- Co24Fe7Mg in Pm-3m, No. 221: DFT-r2SCAN formation energy 0.02 eV per atom
- kesterite SnBeCu2S4: r²SCAN+rVV10 formation energy -0.63 eV per atom
- CsRuS2 in C2/c: DFT-r2SCAN formation energy -0.83 eV per atom
- SrGe3 in I4/mmm: DFT-r2SCAN formation energy -0.29 eV per atom
- V8TiBi7O32 in P1, No. 1: DFT-r2SCAN formation energy -2.17 eV per atom
- GaCa3As3 in Pnma, No. 62: r²SCAN+rVV10 formation energy -1.21 eV per atom
- Al6Co5 in Immm, No. 71: DFT-PBEsol formation energy -0.55 eV per atom
- AgCu9 in C2/m, No. 12: DFT-r2SCAN formation energy 0.05 eV per atom
- WCd3Hg8Te8S4 in Cm, No. 8: DFT-r2SCAN formation energy -0.20 eV per atom
- Sn7RhAg16Se16S8 in Pm, No. 6: r²SCAN+rVV10 formation energy -0.24 eV per atom
- Sc2GeO2 in I4/mmm: r²SCAN+rVV10 formation energy -2.60 eV per atom
- Tl4Sm5 in P6_3/mcm, No. 193: DFT-r2SCAN formation energy -0.49 eV per atom
- NaBiTi2O6 in R3: DFT-HSE06 formation energy -2.49 eV per atom
- In3CsO5 in Pnma, No. 62: DFT-r2SCAN formation energy -1.80 eV per atom
- LiLaC2N4 in P2_1/m, No. 11: DFT-r2SCAN formation energy -0.88 eV per atom
- Bi2Sc3Se in P6_3/mmc, No. 194: r²SCAN+rVV10 formation energy -1.15 eV per atom